Computed values

compound  case  theory  remark  result
reaction Ru(C6H6)(chd)* → Ru(C6H6)* + chd* on Al-terminated RuAl(100) precovered with 1.9 CH3CH(CH2)CH3 per nm²  1.61 nm² cell, chd: 1,3-cyclohexadiene  optB88-vdW//rev-vdW-DF2  the same calculation in rev-vdW-DF2 missed its lab check on clean surfaces' barriers; no saddle, and the path may rise further  maximum energy along the proposed reaction path, relative to the adsorbed reactant 2.81 eV; apparent barrier along the proposed path, referenced to the gas-phase reactant 1.83 eV
*SiH4 → *SiH3 + *H on Ru(10-15) predosed with silicon to 5.9 atoms nm⁻²  surface cell area 1.35 nm²  optB88-vdW//rev-vdW-DF2  the same calculation in rev-vdW-DF2 missed its lab check on clean surfaces' barriers; it may split as it lands; no saddle was found on the path  maximum energy along the proposed reaction path, relative to the adsorbed reactant 0.00 eV